Computed values

cubic gold in Fm-3m, hydrogen diffusing interstitially, tunneling neglected, 1 bar H2, assuming a dilute solution and no compound formation by RPBE + harmonic transition-state theory on rescaled r2SCAN geometries and vibrations (remark: the same calculation in r2SCAN missed its lab check on activation energies) -> log10 of the permeability in atoms/(m s) (100 °C) 4.4, log10 of the permeability in atoms/(m s) (400 °C) 11.1, log10 of the permeability in atoms/(m s) (800 °C) 14.3